* YTaBi₂O₈ [Immm, orthorhombic]: DFT-LDA (remark: doubtful: it includes the strain energy of another functional's geometry) energy relative to the Cmmm order 0.526 meV/atom
* ordered Ba₀.₂₅Ca₀.₇₅S [Cmmm, orthorhombic], Imma order: HSE06 hybrid DFT energy relative to the Cmmm order 0.910 meV/atom
* HfTi₂Zn₂Al₂ [Cm, monoclinic], Cm order with 70% unlike pairs: HSE12s (remark: doubtful: it includes the strain energy of another functional's geometry) energy relative to the Cmmm order -6.543 meV/atom
* Li₂MgI₄ [P1̄, triclinic]: HSE12 (remark: doubtful: it includes the strain energy of another functional's geometry) energy relative to the Cmmm order 30.20 meV/atom
* Na₂PbI₄ [Imma, orthorhombic], Imma order with 46% unlike pairs: r2SCAN meta-GGA energy relative to the Cmmm order 38.97 meV/atom
* Ga2SbAs [Imm2]: DFT (PBEsol) (remark: doubtful: a label or description may not fit the structure that was computed) energy relative to the Cmmm order 14.87 meV/atom
* CsRbF4 [I41/amd]: HSE06 hybrid DFT (remark: doubtful: it includes the strain energy of another functional's geometry) energy relative to the Cmmm order -51.39 meV/atom